HF2⁻-induced Si-Si cleavage in water of the SiH2-SiH2 linkage in the cyclic a-Si model cluster SiH2(SiH2)4, 3 extra explicit H2O, [etchant] = 1 M, associative pathway by LC-ωPBE-D3(BJ)/SMD//B3LYP-D4 (remark: this method missed its lab check; no saddle was found, so a constrained structure stands in for it) -> Gibbs energy of the third transition state relative to the separated reactants (Si-F forms and 2 H transfers, 25 °C) 104.4 kJ/mol
second TS in the aqueous W-O bond-breaking reaction between HBr and the WO2(OH)-OWO2OH cluster model of WO3, 3 further explicit waters, etchant at 1 mol/L, its parts already together, a path on which the metal first binds the new group; at this point: W-O breaks by B3LYP-D4/C-PCM -> W-O distance (bond to the leaving group) 3.297 Å, magnitude of the imaginary frequency 74 cm-1